Simulation summary

According to a learned potential, Reuss's bound at 300 K, on a structure that the potential relaxed and DFT didn't, tetragonal NaLiTe in P4/nmm, No. 129 has a Reuss bulk modulus at 300 K from a machine-learning interatomic potential of 24.6 GPa.
At the PET-OMat, Reuss's bound at 300 K, on a structure that the potential relaxed and DFT didn't level, Li4UO5 in I4/m shows a Reuss bulk modulus at 300 K from a machine-learning interatomic potential of 64.6 GPa.
At the a learned potential, Reuss's bound at 300 K, on a structure that the potential relaxed and DFT didn't level, hexagonal ScPdSn in P6̄2c, No. 190 shows a Reuss bulk modulus at 300 K from a machine-learning interatomic potential of 111 GPa.
At the a learned potential, Reuss's bound at 300 K, on a structure that the potential relaxed and DFT didn't level, Zr3Ni3Sb4 in I-43d shows a Reuss bulk modulus at 300 K from a machine-learning interatomic potential of 128.6 GPa.